Crystal; Symmetry; Case; Method; Mean atomic volume [Å³/atom]
Mg2Ge3ZnS6; P2/m; under 6 GPa; r2SCAN meta-GGA; 17.1